HSE06+D3 gives AgIn2LiTe4 (I-4) an average volume per atom of 32 Å³ per atom.
r²SCAN+rVV10 gives In2Te2Se (Cc) an elastic shear modulus of 14 GPa and a Young's modulus of 36 GPa.